amorphous In-Zn oxide (In:Zn = 2:1), O atom (bonded to 3 In at 2.07 to 2.16 Å), defect-free, quenched sample 8 by HSE06 on r2SCAN geometries (remark: such values missed their lab check; a learned potential made the glass) -> ¹⁷O quadrupolar coupling constant C_Q 4.14 MHz
elementary step Co(CO)2(NO)* → Co(CO)2* + NO* on CoSi2(110) with mixed Co/Si termination by r2SCAN+rVV10//rev-vdW-DF2 (remark: this method puts whole depositions too far uphill) -> Δ_rE for separately adsorbed species -0.02 eV
Ga2O3 in the amorphous state, O atom (bonded to 3 Ga; 2.63 Å from the defect) at an O vacancy (charge +2; the missing O was bonded to 3 Ga; nearest metals Ga at 2.0 Å, Ga at 2.2 Å, Ga at 2.6 Å, Ga at 3.1 Å and Ga at 3.4 Å) by HSE06 on r2SCAN geometries (remark: such values missed their lab check; a learned potential made the glass) -> ¹⁷O quadrupolar coupling constant C_Q 6.55 MHz
amorphous Ga-Zn mixed oxide with a molar Ga-to-Zn ratio of 2:1, Ga atom (bonded to 4 O; 3.74 Å from the defect) at an O vacancy (charge +2; the missing O was bonded to 2 Ga and 1 Zn; nearest metals Ga at 1.9 Å, Ga at 2.0 Å, Zn at 2.0 Å, Zn at 3.2 Å and Ga at 3.3 Å) by r2SCAN (remark: not checked against measurements; a learned potential made the glass; includes a lasting rearrangement of the glass; without the cell's charged background, about 0.2 eV higher per unit of positive charge; with the core hole its sign may differ) -> Ga 1s BE shift (initial state only) vs. mean Ga BE of the defect-free film -0.71 eV, initial-state ΔBE(Ga 1s) vs. the same atom without the defect -0.26 eV
3-atom Au nanocluster on W(110) with O occupying threefold hollows in a (2×1) superstructure at 50% of a monolayer, lowest total energy among the structures sampled, no cluster-surface reaction by PBEsol (remark: the same calculation in r2SCAN+rVV10 missed its lab check) -> energy gain per atom on clustering of isolated adatoms (positive if clustering is favorable) 0.17 eV, E_detach (one atom to an isolated adatom) 0.31 eV, energy per atom relative to the bulk metal 0.17 eV, mean adsorption energy per atom relative to free atoms (positive = exothermic) 3.56 eV
Si3H8 on I-covered, Si-terminated TiSi2(111) (C54 phase, I coverage 5.9 nm⁻²), in-plane cell area 1.36 nm² by rev-vdW-DF2 (remark: it may split as it lands; the layer has a lower arrangement that the search missed) -> net adsorbate charge (Bader partitioning of the electron density) -0.03 e, ΔΦ_ads 0.03 eV, highest harmonic wavenumber of the adsorbate 2154 cm⁻¹
amorphous LaAlO3, one Kr atom, at one cell's lowest site, centred 2.11 Å from the nearest atom of the undisturbed glass, closest contact Kr to O 2.89 Å by rev-vdW-DF2 on r2SCAN+rVV10 geometries (remark: not checked against measurements; a learned potential made the glass; bonds of the glass change; counted from a lower form of the glass) -> energy of solution from the gas phase (negative if energetically favourable) 0.97 eV
amorphous InGaZnO_x (In/Ga/Zn molar ratio 2/3/1), O atom (bonded to 3 In and 1 Ga; 3.51 Å from the defect) at interstitial H (charge -1; as H on metal; nearest metals Ga at 1.5 Å, Ga at 2.5 Å, Ga at 2.7 Å, In at 2.9 Å and In at 3.2 Å) by HSE06 on r2SCAN geometries (remark: such values missed their lab check; a learned potential made the glass; usually not the lowest form at this charge) -> ¹⁷O quadrupolar coupling constant C_Q 2.24 MHz
a bilayer of BiTeBr (Te-Bi-Br from the bottom) on BiTeBr (Br-Bi-Te from the bottom) in AcB AcB stacking, sites lettered from the bottom, anions in capitals by optB86b-vdW (remark: not checked against measurements) -> VBM relative to the vacuum level above -6.151 eV, conduction band edge E_c relative to the vacuum level on the upper side -4.997 eV
In2O3 in the amorphous state, O atom (bonded to 3 In; 3.77 Å from the defect) at an O vacancy with one H 2.8 Å away (charge -1; as H on metal; the missing O was bonded to 4 In; the metals nearest to the vacant site are In at 1.8 Å, In at 2.1 Å, In at 2.1 Å, In at 2.6 Å and In at 3.7 Å) by HSE06 on r2SCAN geometries (remark: such values missed their lab check; a learned potential made the glass; it may ionize in a larger cell; metals trap two of the electrons, and in HSE06 such forms are almost never as stable as charge +1) -> ¹⁷O quadrupolar coupling constant C_Q 4.55 MHz
amorphous InGaZnO_x (In/Ga/Zn molar ratio 3/1/1), O atom (bonded to 2 In and 2 Ga at 1.89 to 2.31 Å), no defects, quench #8 by HSE06 on r2SCAN geometries (remark: such values missed their lab check; a learned potential made the glass) -> ¹⁷O quadrupolar coupling constant C_Q 1.75 MHz
amorphous InGaZnO_x (In/Ga/Zn molar ratio 4/1/1), O atom (bonded to 4 In; 3.12 Å from the defect) at interstitial H (charge -1; as a hydroxyl; nearest metals Zn at 2.4 Å, In at 2.5 Å, Zn at 2.7 Å, In at 2.8 Å and In at 3.0 Å) by r2SCAN (remark: such values missed their lab check; a learned potential made the glass; it may ionize in a larger cell; metals trap two of the electrons, and in HSE06 such forms are almost never as stable as charge +1; the sign means little, as η is near 1) -> ¹⁷O quadrupolar coupling constant C_Q 1.86 MHz, η_Q 0.92
initially bare α-Al2O3(1-102), after replacing 6.6 O per nm² by S, surface area of 1.22 nm² per cell by r2SCAN+rVV10 (remark: a rebuilt layer, which a real surface needn't reach) -> change in vacuum level on surface modification, aligned to the potential in the slab interior 1.57 eV
α-quartz silica, interstitial K next to Ge substituting for Si, q = 0, S = 1/2, approximately C1 symmetry by r2SCAN on HSE06 geometries (remark: this charge is never the stable one) -> total spin-up minus spin-down population of the Ge atoms 0.49 electrons, total spin-up minus spin-down population of the K atoms 0.00 electrons, total spin-up minus spin-down population of the O atoms 0.49 electrons, total spin-up minus spin-down population of the Si atoms 0.01 electrons
clean (010) face of orthorhombic NiSi (Pnma, shortest axis b), C atom (bonded to H and 2 C, and to Si of the surface; one of 2 alike) of intact adsorbed CoCp(CO)2, surface concentration Γ = 0.89 nm⁻² by r2SCAN ΔSCF on r2SCAN+rVV10 geometries (remark: its lab check passed, but had no case like this; the thin slab distorts; the surface is metastable, as it has a lower form; partly dissociated, with a bond stretched by over 18%) -> C 1s binding energy (referenced to the Fermi level, calibrated to one measured line) 283.80 eV
aluminum-doped InP (F-43m) with a dopant concentration of 6.1×10²⁰ atoms/cm³ (3.12% of the indium replaced), ordered array of charge-neutral dopants, undoped lattice constants from r2SCAN+rVV10 by r2SCAN (remark: not checked against measurements) -> direction-averaged linear strain of the lattice at zero stress -0.242 %, linear lattice strain per unit dopant concentration -3.95 Å^3, theoretical ΔE_g from dopant-induced strain only 0.042 eV
bare Rh(111), ordered monolayer of the alcohol C4H10O (R-OH → RO* + ½ H2, R = butyl) by BEEF-vdW on rev-vdW-DF2 geometries (remark: this kind of calculation missed its lab check) -> packing density with the lowest energy per molecule among 4.02, 4.6 and 5.36 4.02 molecules/nm²
hydroxylated m-ZrO2(-111) at a bridging OH coverage of 4.5 nm⁻², surface Zr atom (bonded to 6 O, and to N of the adsorbate; 1.6 Å below the adsorbate-free surface's top heavy atom) beside intact adsorbed N2H4, surface concentration Γ = 0.75 nm⁻² by PBEsol ΔSCF on r2SCAN+rVV10 geometries (remark: its lab check passed, but had no case like this; its calibration, in a metal, may not carry over; less sure for a transition metal in a compound) -> Zr 3d5/2 binding energy (referenced to the vacuum level of the adsorbate-free surface, calibrated to one measured line) 185.54 eV
a single Mn adatom on bare wurtzite ZnO(10-10) by transition-state theory on HSE06//r2SCAN+rVV10 with r2SCAN+rVV10's prefactor (remark: the same calculation in r2SCAN+rVV10 missed its lab check on barriers; the adatom is metastable, as it's lower once it enters or rearranges the surface; only a scale, as the barrier is under 3 kT) -> per-path rate constant for hopping in the lowest-barrier direction at 100 °C 3.6e+11 s⁻¹, per-path rate constant for hopping in the lowest-barrier direction at 250 °C 7.2e+11 s⁻¹, per-path rate constant for hopping in the lowest-barrier direction at 400 °C 1.1e+12 s⁻¹
β-Si3N4(0001) with 6.0 NH2 and 6.0 NH per nm², band of the Mo-N stretch of N bonded to Mo and Si (mixed with the Si-N stretch of N bonded to Mo and Si; twist of NH2 bonded to two Si; one mode per cell) at the reacting site before the step N-MoF5* + N2H4 → N-MoF4(NHNH2)* + HF (earlier: MoF6 binds at N-H and loses F as HF; one surface proton had also moved), 1.5 nm² cell by PBEsol (remark: such values missed their lab check in r2SCAN+rVV10) -> vibrational frequency in the harmonic approximation 1071 cm⁻¹
Ti substituting for Al at the coincidence interface of Al3Sc(111) with N-terminated WC-type TaN(0001), one solute atom per 0.87 nm², matched at 1:4 surface cells, rotated by 0°, TaN strained by -1.6% and -1.6% by r2SCAN (remark: this method missed its lab check; an idealized interface, with no sites tried inside the TaN; a lower, rearranged form isn't counted; may not be fully relaxed; the conductor would break within itself first; the fracture surfaces are metastable) -> Rice-Wang change in cleavage work per impurity atom (negative when embrittling), impurity left on the Al3Sc side of the cleaved interface 1.20 eV, change in work of separation per unit area, solute on the Al3Sc fracture surface 0.22 J m-2
a single Ir adatom at an A step (with a square microfacet) of Re(0001) by transition-state theory on r2SCAN+rVV10 (remark: this method missed its lab check on barriers) -> rate constant k(25 °C) per path for descent of the step by hopping 1.2e-05 s⁻¹, rate constant k(100 °C) per path for descent of the step by hopping 0.036 s⁻¹, rate constant k(250 °C) per path for descent of the step by hopping 350 s⁻¹, rate constant k(400 °C) per path for descent of the step by hopping 56000 s⁻¹
Mg-doped wurtzite ZnS with Mg on 4.17% of cation sites, zero stress, single Zn46Mg2S48 SQS, homogeneous polarization switching via the nonpolar h-BN-like phase by r2SCAN+rVV10 (remark: not checked against measurements) -> ferroelectric switching barrier 336.6 meV per formula unit, energy difference between the reversed and initial states at fixed dopant positions 0.0 meV per formula unit
thermal ALD of copper on Cu(111) with [CuI]3 as the precursor, followed by NH3 and then H2, doses: 10 Pa for 2 s then 100 Pa for 10 s then 100 Pa for 10 s, with 5 s purges by a mean-field microkinetic model on r2SCAN+rVV10//rev-vdW-DF2 (worse than guessing on published processes) (remark: this model missed its lab check; growth may be false or begin too cold, as the functionals may put it too far downhill) -> lower bound of the atomic layer deposition temperature window, scanned over 50–400 °C 325 °C, maximum deposition temperature within the ALD window, scanned from 50 to 400 °C 400 °C